Within DFT (r2SCAN), hexagonal Ir3Ru3Ce2B4 (space group P6/mmm) is found to have a mass per unit volume of 12.51 g cm⁻³, a decomposition energy (negative if stable) of 6 meV/atom, an E_coh per atom of 6.77 eV/atom and a DOS at the Fermi level of 0.47 per eV per atom.

pyrochlore Ir2Tl2O7 was studied in DFT (r2SCAN), where its mass per unit volume equals 11.24 g cm⁻³, its decomposition energy (negative if stable) equals -52 meV/atom, its E_coh per atom equals 4.38 eV/atom and its DOS at the Fermi level equals 0.28 per eV per atom.

Within DFT (r2SCAN), cubic Mg4YLa (space group F-43m) is found to have a mass per unit volume of 3.31 g cm⁻³, a decomposition energy (negative if stable) of 15 meV/atom, an E_coh per atom of 2.61 eV/atom and a DOS at the Fermi level of 0.99 per eV per atom.

tetragonal ZnCa2N2 (space group I4/mmm) was studied in DFT (r2SCAN), where its mass per unit volume equals 3.61 g cm⁻³, its decomposition energy (negative if stable) equals -120 meV/atom and its E_coh per atom equals 3.91 eV/atom.

MnAlSiO5 (space group Pnnm) was studied in DFT (r2SCAN), where its mass per unit volume equals 3.44 g cm⁻³, its decomposition energy (negative if stable) equals -13 meV/atom and its E_coh per atom equals 6.05 eV/atom.

In the lab, BaO (Fm-3m) shows a density of 6.02 g/cm³ (halite type). Within DFT (PBEsol), rock-salt BaO (space group Fm-3m) is found to have a mass per unit volume of 6.15 g cm⁻³ and a decomposition energy (negative if stable) of -463 meV/atom.

Within r2SCAN+rVV10, tetragonal InAg2BSe4 (space group I-4) is found to have a mass per unit volume of 5.90 g cm⁻³, a decomposition energy (negative if stable) of 29 meV/atom and an E_coh per atom of 3.57 eV/atom.

Sc2OsAl (space group P4/mmm) was studied in r2SCAN+rVV10, where its mass per unit volume equals 7.17 g cm⁻³, its decomposition energy (negative if stable) equals -12 meV/atom, its E_coh per atom equals 5.74 eV/atom and its DOS at the Fermi level equals 0.33 per eV per atom.

Within DFT (r2SCAN), orthorhombic RuCoMn6 (space group Cmmm) is found to have a mass per unit volume of 7.55 g cm⁻³, a decomposition energy (negative if stable) of 23 meV/atom, an E_coh per atom of 3.94 eV/atom and a DOS at the Fermi level of 0.35 per eV per atom.

In the lab, FeSe (P4/nmm) shows a density of 6.7 g/cm³ (300 K) and a cohesive energy of 707 kJ/mol (heats of formation). Within r2SCAN+rVV10, beta-FeSe (space group P4/nmm) is found to have a mass per unit volume of 5.33 g cm⁻³, a decomposition energy (negative if stable) of -26 meV/atom and an E_coh per atom of 4.20 eV/atom.

Within DFT (r2SCAN), tetragonal Pd5ScTe (space group P4/mmm) is found to have a mass per unit volume of 9.58 g cm⁻³, a decomposition energy (negative if stable) of 17 meV/atom, an E_coh per atom of 4.47 eV/atom and a DOS at the Fermi level of 0.47 per eV per atom.

Within r2SCAN+rVV10, 3R-CuYO2 is found to have a mass per unit volume of 5.05 g cm⁻³, a decomposition energy (negative if stable) of 39 meV/atom and an E_coh per atom of 6.16 eV/atom.